Computed values

| compound | space group | system | functional | E_ads of H2O (RPBE) [eV] | E_ads of NH3 (RPBE) [eV] | E_ads(H2O) − E_ads(NH3) (RPBE) [eV] |
|---|---|---|---|---|---|---|
| La6PtAg5 | Cmmm | (010) surface, slab: large | RPBE | -0.49 | -0.53 | 0.04 |